Calculated properties

1. Ge2S5Sc2 (space group P-3m1), magnesium-on-scandium substitution (Mg_Sc), substituted fraction x = 1/8: rev-vdW-DF2 lattice constant a 3.754 Å, unit cell dimension c 15.22 Å, ⟨dNN⟩ (dopant site, 6-fold coordination) 2.723 Å, change in average atomic volume -0.153 %
2. Cd3SeTe2 (space group Cm), As substituting for Se, 1 in 5: revPBE+D3 calculated widest DOS gap near the Fermi level EF 0.589 eV, calculated occupied-unoccupied gap 0.000 eV